Simulation summary

* O adlayer on the mixed Al/Rh-terminated RhAl(110) surface, lateral cell area: 1.01 nm²: RPBE//rev-vdW-DF2 (remark: not checked against measurements; the surface itself rearranges; at best metastable in rev-vdW-DF2; lies above a mixture of thinner and denser layers in rev-vdW-DF2; may be far too high, as forms that rebuild the surface were set aside) mean formation energy per adsorbate (13.8 per nm², against O2(g)) -2.03 eV
* amorphous Ga-Zn oxide (Ga:Zn = 2:1), Ga atom (neighbours O at 1.84, 1.85 and 1.90 Å; H at 1.63 Å; nearest metal Ga at 3.12 Å; 1.63 Å from the defect) at an O vacancy holding one H (charge 0; as H on metal; the missing O was bonded to 3 Ga; nearest metals Ga at 1.6 Å, Ga at 1.9 Å, Ga at 2.1 Å, Ga at 3.6 Å and Ga at 3.6 Å): r²SCAN (remark: a learned potential made the glass; this form is never the stable one in HSE06) net s spin on the atom (in its PAW sphere) 0.031 electrons, net p spin on the atom (in its PAW sphere) 0.038 electrons, net d spin on the atom (in its PAW sphere) 0.007 electrons
* one Al atom on a substrate-free InSe single layer with an isolated Se vacancy in the uppermost Se plane: r2SCAN+rVV10 (remark: this method missed its lab check; a lower state that displaces an atom of the sheet isn't counted) binding energy (at its deepest site, against the free atom, positive if bound) 2.66 eV, energy relative to bulk Al (at its deepest site) 1.08 eV, energy relative to an adatom on the pristine sheet (at its deepest site) -1.59 eV
* wurtzite BeO [P63mc], C on O's site: r2SCAN with HSE06 band edges (remark: the host's gap may be too narrow) transition level above valence band (+1/0) 3.13 eV, transition level below conduction band (+1/0) 6.44 eV, transition level above valence band (0/-1) 4.36 eV, transition level below conduction band (0/-1) 5.20 eV, transition level above valence band (-1/-2) 5.15 eV, transition level below conduction band (-1/-2) 4.41 eV